Simulation summary

When the reaction Rh(EtCp)(cod)* → Rh(EtCp)* + cod* on Rh(211) precovered with 7.9 NH per nm² (1.78 nm² cell, cod: 1,5-cyclooctadiene) is calculated with optB88-vdW//rev-vdW-DF2 (remark: the same calculation in rev-vdW-DF2 missed its lab check on clean surfaces' barriers; the clean surface was searched harder than the layer; DFT didn't follow the whole path; it binds differently on the clean surface; the clean surface's value is doubtful), the energy of the transition state less that on the clean surface, both relative to the gas is 3.28 eV. When H₂O(ads) → OH(ads) + H(ads) on acetylacetonate-covered Ir(211) (1.6 ligands/nm²) (1.82 nm² cell, acac: acetylacetonate) is calculated with r²SCAN+rVV10//rev-vdW-DF2 (remark: the same calculation in rev-vdW-DF2 missed its lab check on clean surfaces' barriers; the layer has a lower arrangement that the search missed; counts from the reactant's rearranged layer; the top may be too high, as its layer is in a higher form than the reactant's; the search may have missed a lower arrangement of the layer; the clean surface's cell may differ in width), the energy of the transition state less that on the clean surface, both relative to the gas is 0.01 eV. We ran rev-vdW-DF2 on the reaction AlH3(N(CH3)3)* → AlH2(N(CH3)3)* + H* on Mo(110) precovered with 2.3 acac per nm² (1.75 nm² cell, acac: acetylacetonate) (remark: this method missed its lab check on clean surfaces' barriers; the layer has a lower arrangement that the search missed; the clean surface's cell may differ in width) and found that its energy of the transition state less that on the clean surface, both relative to the gas is 0.60 eV. We ran optB88-vdW//rev-vdW-DF2 on the reaction Si3H8* → SiH3SiH2* + SiH3* on Ni/Si-terminated NiSi(111) precovered with 1.9 (EtCp) per nm² (1.54 nm² of surface per periodic cell) (remark: the same calculation in rev-vdW-DF2 missed its lab check on clean surfaces' barriers; the barrier may be too high, as the path starts above the reactants' lowest state; the saddle has no imaginary mode on a rigid slab; an earlier saddle may be higher; the clean surface's value is doubtful; the clean surface's cell may differ in width) and found that its energy of the transition state less that on the clean surface, both relative to the gas is -0.08 eV. We ran r²SCAN+rVV10//rev-vdW-DF2 on the reaction (CH3)2NNH2* → N(CH3)2* + NH2* on Ru(0001) precovered with 2.5 acac per nm² (1.59 nm² cell, acac: acetylacetonate) (remark: the same calculation in rev-vdW-DF2 missed its lab check on clean surfaces' barriers; the clean surface's cell may differ in width) and found that its energy of the transition state less that on the clean surface, both relative to the gas is 0.94 eV. We ran RPBE//rev-vdW-DF2 on Co(CH₂CHCH₂)(CO)₃* ⟶ Co(CO)₃* + CH₂CHCH₂* on Co/Si-terminated CoSi(100) with an I areal density of 5.1 atoms per nm² (1.56 nm² of surface per periodic cell) (remark: it binds differently on the clean surface) and found that its energy of the transition state less that on the clean surface, both relative to the gas is 2.05 eV.